crystal  symmetry  system  theory  remark  result
β-Si3N4(0001) with 6.0 F and 6.0 NH per nm²  -  C atom (in C4H12HfO4; bonded to 3 H and O; C-O 1.39 Å; one of 3 alike) of reacted Hf(OMe)4 (turned into C4H12FHfO4 (with F from the slab, on Si)), adsorbed at a surface density of 0.67 × 10¹⁴ per cm²  PBEsol ΔSCF on r2SCAN+rVV10 geometries  its lab check passed, but had no case like this; other products may be lower  carbon 1s ionisation energy referred to the adsorbate-free surface's vacuum level after calibration against a single measured line 291.30 eV
Ir  Fm-3m  step along [010] on the (100) surface, unreconstructed, one layer high, from the vicinal (401) surface with terraces 7.7 Å wide  r2SCAN+rVV10 on rescaled PBEsol geometries  this method missed its lab check  formation energy per step-edge period 505 meV; formation energy per unit length of step edge 131.1 meV/Å
gas-phase dissociative electron attachment e⁻ + Ge(SiMe3)Cl3 → Ge(SiMe3)Cl2 + Cl⁻  -  -  ωB97M-V//ωB97X-D3(BJ)  not checked against measurements  thermodynamic threshold (T = 0 K) 0.32 eV
amorphous InGaZnO4 with a surface OH density of 6.9 nm⁻²  -  N atom (in C8H25N4Zr; bonded to H, 2 C and Zr) of reacted Zr(NMe2)4 (turned into C8H25N4Zr (with H from the slab, on Ga and O)), adsorbed at a surface density of 0.86 × 10¹⁴ per cm²  HSE06 ΔSCF on r2SCAN+rVV10 geometries  its lab check passed, but had no case like this; one small patch, and a learned potential made the glass; the surface is metastable, as it has a lower form; other products may be lower  nitrogen 1s ionisation energy referred to the adsorbate-free surface's vacuum level after calibration against a single measured line 404.95 eV
In-Ga-Zn oxide (amorphous, 1:1:4 metal atomic ratio)  -  O atom (bonded to 1 In, 1 Ga and 2 Zn; 3.20 Å from the defect) at an O vacancy holding one H (charge +1; as H on metal; the missing O was bonded to 1 In, 1 Ga and 1 Zn; nearest metals In at 1.8 Å, Zn at 2.5 Å, Ga at 2.6 Å, In at 3.2 Å and Zn at 3.4 Å)  HSE06 on r2SCAN geometries  such values missed their lab check; a learned potential made the glass  ¹⁷O QCC (C_Q) 2.26 MHz
the gas-phase dissociative ionization e⁻ + CFBr → CBr + F⁺ + 2 e⁻  -  -  PBE0-D3(BJ)//ωB97X-D3(BJ)  -  thermodynamic threshold (T = 0 K) 22.37 eV
isolated Cu adatom on the bare GaN(10-10) surface  -  -  r2SCAN+rVV10  this method missed its lab check on metal adatoms  ΔE_ads from the free atom (negative = exothermic) -2.539 eV
TiN (titanium mononitride)  No. 225  freestanding NW (wire axis ∥ [111], D = 0.79 nm), 38 atoms per unit cell, composition Ti19N19  RPBE on rescaled r2SCAN geometries  not checked against measurements  per-atom excess energy E_exc vs. bulk (0 K) 0.772 eV atom⁻¹; energy relative to bulk, normalised to the nominal surface area (T = 0 K) 2.53 J m-2
α-arsenic tritelluride  -  Cl at the Te position, Wyckoff position 4i, 3-fold coordinated by As, average bond length 2.80 Å  HSE06  this charge state isn't settled  Cl–As nearest-neighbour bond length for charge +1 2.54 angstrom; displacement of Cl from the lattice site in charge state +1 0.26 angstrom
electron-induced heterolysis (CF3)2CHOH → CF3CHOH⁺ + CF3⁻ in the gas phase  -  parent molecule: hexafluoroisopropanol  CCSD(T)//ωB97X-D3(BJ)  not checked against measurements  thermodynamic threshold (T = 0 K) 10.30 eV
neutral loss of CoOBr from rearranged gaseous CoOBr2⁺ yielding Br⁺  -  -  ωB97M-V//ωB97X-D3(BJ)  not checked against measurements; the double hybrid and the other functionals disagree; unsure, as CCSD(T) disagrees  D(0 K) 3.68 eV
amorphous WO3 with 4.1 OH per nm² (a model of tungsten's native oxide) versus amorphous HfO2 with 6.7 OH per nm²  -  initial uptake of tetrakis(dimethylamido)hafnium after the inhibitor trimethoxy(propyl)silane (100 Pa; a full layer wherever it stays), precursor at 10 Pa  transition-state theory on HSE06-D3(BJ)//r2SCAN+rVV10 (no better than guessing on published processes)  r2SCAN+rVV10 missed its lab check on sticking probabilities; first steps on ideal surfaces, not a film's selectivity; one patch of a glass that a learned potential made; the limits are for a further step that takes 1 s or no time; this approach missed its lab check on selectivity; uptake on oxidised W is rough  lower limit of the base-10 logarithm of the rate of uptake on oxidised W relative to that on HfO2 at 150 °C 1.8; log10(rox-W/r_HfO2) upper bound (150 °C) 13.8
Al3Sc (scandium trialuminide)  No. 221  Ni solute atom at an Sc lattice site, coherent TB on (111),, reflection twin boundary, value at this site minus that at its bulk site  PBEsol on rescaled r2SCAN geometries (VASP)  not checked against measurements; the reference site may not be converged; a lower structure may be missing  site energy ΔE for 12-fold Al coordination, 0.0 Å from the central plane of the planar defect -0.120 eV; site energy ΔE for 12-fold Al coordination, 2.3 Å from the central plane of the planar defect -0.222 eV
Rh3Te2  No. 63  r2SCAN-relaxed structure, a < c < b  r2SCAN+SOC + Boltzmann transport with a constant mean free path  not checked against measurements  transverse orbital magnetoresistance Δρ/ρ at Bλ = 100 T nm (averaged over three axes) 3.2 %; transverse orbital magnetoresistance Δρ/ρ at Bλ = 1000 T nm (averaged over three axes) 62 %; longitudinal orbital MR (three-axis average, field × mean free path = 100 T nm) 1.2 %; longitudinal orbital MR (three-axis average, field × mean free path = 1000 T nm) 17 %
P4mm PbTiO3(001) ferroelectric capacitor with RuO2-terminated SrRuO3(001) top and bottom electrodes in short circuit  -  single-domain PbO-terminated slab at -2% biaxial misfit strain, 17 cation layers thick, cubic perovskite SrRuO3 constrained to the slab's in-plane lattice, abrupt contacts  r2SCAN+rVV10  this method missed its lab check; sensitive to spin; carriers spilled into the film in r2SCAN+rVV10, so barriers and fields reflect a pinned band edge, not the interface; includes any change in the interface's bonding  Φn(P away from electrode) − Φn(P toward electrode) 1.85 eV; change in electron Schottky barrier height on polarization reversal, scaled to a thick film (P away from minus toward the electrode) 2.23 eV; effective screening length λ_eff 0.089 angstrom
initially bare Si0.5Ge0.5(100), with buckled dimers (p(2×2)), after adsorbing 4.9 HF per nm²  -  1.23 nm² supercell  r2SCAN+rVV10  a rebuilt layer, which a real surface needn't reach; from a provisional projection; one random arrangement of the alloy  average ICOHP of intact back bonds to Ge and Si before modification, for surface Si that bonds to 1 added H -5.51 eV; average ICOHP of intact back bonds to Ge and Si after modification, for surface Si bonded to 1 added H -5.41 eV
OH-terminated amorphous Al2O3 (7.2 OH nm⁻²)  -  reaction [CH3S]* + MoO2Cl2 → Cl* + [CH3S]MoO2Cl at a full inhibitor layer of methanethiol (bound by MeSH + OH* → CH3S* + H2O; 4.5 per nm²), A = 1.11 nm², P = 10 Pa  transition-state theory on HSE06-D3(BJ)//r2SCAN+rVV10  not checked against measurements; an unconfirmed saddle; one patch of a glass that a learned potential made; the slab has a lower form; with estimated vibrations  log10 of net reaction events per site per second at 250 °C, disregarding competing reactions 2.7; log10 of net reaction events per site per second at 400 °C, disregarding competing reactions 2.1; log10 of net reaction events per site per second at 550 °C, disregarding competing reactions 1.7
the reaction H2O* → OH* + H* on Si-terminated tetragonal MoSi2(112) precovered with 14.5 O per nm²  -  1.24 nm² cell  RPBE//rev-vdW-DF2  the layer has a lower arrangement that the search missed; the barrier may be too high, as the path starts above the reactants' lowest state; the surface itself rearranges; the layer rearranges into a higher form than its reference, and a lower one may exist; may include a further rebuilding of the surface; any barrier to entering the layer is left out  apparent activation energy relative to the gas-phase reactant 0.73 eV
YCl2⁺ + Cl + 2e⁻ channel in electron ionization of gaseous YCl3  -  -  ωB97M-V//ωB97X-D3(BJ)  not checked against measurements  thermodynamic threshold (T = 0 K) 11.91 eV
reaction Si2H5(g) + e⁻ → SiH2⁺(g) + SiH3(g) + 2e⁻  -  -  CCSD(T)//ωB97X-D3(BJ)  not checked against measurements  thermodynamic threshold (T = 0 K) 11.49 eV
gas-phase reaction Al(CH3CH(CH3)O)(CH3)2 + Si(NH2)4 → Al(CH3)2(NH2) + Si(NH2)3(OCH(CH3)2)  -  second reactant: a molecular model of an amino group; surface modeled: silicon nitride  ωB97X-D3(BJ)  -  entropy of the singlet transition state for step 1 of 2 relative to the separated reactants at 298 K and 1 bar -224.1 J/(mol K); zero-point correction to the barrier measured from the separated reactants for step 1 of 2 on the singlet pathway 11.9 kJ/mol
ordered Ge0.25Si0.75  No. 115  interstitial Fe atom, ordered phase of the alloy  r2SCAN with HSE06 band edges  a lower state may be missing; a further charge may be stable; this method missed its lab check  highest stable charge state 1 e; q_min (lowest stable charge state) 0.00 e
sulfur at the Σ5 [001](210) symmetrical tilt grain boundary in fcc rhodium  -  solute coverage 1.24 atoms/nm²  PBEsol  the same calculation in r2SCAN missed its lab check  E_seg at the most stable site (reference: most stable site in bulk Rh, negative = bound) -1.75 eV
CsCl-type BePd  -  r2SCAN-optimized geometry  r2SCAN+SOC  the lattice has imaginary phonons at 295 K in one or more functionals  ρ₀ × λ, isotropic constant electron mean free path 8.03 ×10⁻¹⁶ Ω m²
a single Co adatom on Ru(0001) under 3% of biaxial tension  -  -  PBEsol  the same calculation in r2SCAN+rVV10 missed its lab check on metal adatoms  ΔE_ads from the free atom (negative = exothermic) -4.975 eV
rock-salt phase of Al0.75Sc0.25N containing 6.25 at.% Be (cation basis) with a compensating N-site vacancy fraction of 2.08%  -  zero stress, one Al33Sc12Be3N47 special quasirandom structure (SQS)  HSE06 on r2SCAN+rVV10 geometries  not checked against measurements  valence band edge relative to the wurtzite VBM, with levels aligned at the anions 0.99 eV; CBO with respect to the wurtzite phase (anion-aligned, positive if higher than in wurtzite) 0.03 eV
gaseous LaCl3(SMe2)  -  name: trichloro(dimethyl sulfide)lanthanum  binary-encounter-Bethe (BEB) theory on Hartree-Fock orbitals with an ωB97M-V threshold  not checked against measurements; Hartree-Fock's electronic state may differ from DFT's  peak total electron-impact ionisation cross-section 23.0 Å²; electron energy E_max at peak ionization cross section 70 eV
methylated amorphous SiO2 (a model of SiOCH), with 2.8 Si-CH3 and 1.4 OH per nm²  -  reaction [CH3O3S]* + Ru(tmm)(CO)3 → [CH3O3S]Ru(tmm)(CO)2* + CO (Ru(tmm)(CO)3 = tricarbonyl(trimethylenemethane)ruthenium) at a full inhibitor layer of methanesulfonic acid (bound by MeSO3H + OH* → CH3SO3* + H2O; 0.7 per nm²), 1.45 nm² cell  HSE06-D3(BJ)//r2SCAN+rVV10  not checked against measurements; one patch of a glass that a learned potential made; the slab may have a lower form  reaction energy from the separated reactants to the adsorbed products 1.05 eV; ΔE_rxn (separated reactants → separated products) 1.14 eV
Si–O bond cleavage in Si(OSiH3)F2-OSiH3 (a cluster model of SiO2) by aqueous NH2OH attacking through its O atom  -  3 additional explicit H₂O, etchant at 1 mol L⁻¹, associative reaction path  ωB97M-V/SMD//B3LYP-D4  this method missed its lab check  Eel(reactant complex) − Eel(separated reactants) -39.2 kJ/mol; electronic energy of the first saddle point (Si–O bond formation) measured from the separated reactants -33.9 kJ/mol; ΔE_elec of the first intermediate (adduct) vs. separated reactants -66.4 kJ/mol; electronic energy of TS2 (Si–O bond formation) relative to separated reactants -40.8 kJ/mol; relative electronic energy of the second intermediate (adduct, separated reactants set to zero) -63.5 kJ/mol; electronic energy of TS3 (3 H transfers) relative to the separated reactants -26.2 kJ/mol
gaseous TiI3⁻  -  triplet, anion of: titanium triiodide  PBE0-D3(BJ)//ωB97X-D3(BJ)  the singlet is spin-contaminated, so the true gap is probably about twice this  singlet–triplet splitting ΔEST (singlet minus triplet, no ZPE) 0.37 eV
HfO2  Pca21  vacancy of O next to a vacancy of O, charge -1, spin 1/2, on the O site with 4 Hf at a mean 2.18 Å and the O site with 4 Hf at a mean 2.18 Å, about C1 symmetry, nucleus: Hf with 6 O at 2.03 to 2.20 Å, 3.32 Å from the atom with the most spin  r2SCAN on HSE06 geometries  hardly checked against measurements for such a metal; this charge is never the stable one; the electron may be partly the host's own; the orbital term is left out, and may be large; the isotropic part lacks core polarization  isotropic component of the ¹⁷⁷Hf hyperfine tensor 17.8 MHz; ¹⁷⁷Hf dipolar HFC A_dip (A∥ = A_iso + 2A_dip) 1.98 MHz
gas-phase reaction ZrF3Cl → ZrF2Cl + F  -  -  ωB97M(2)//PBE0-D3(BJ)  not checked against measurements  BDE_298 641.2 kJ/mol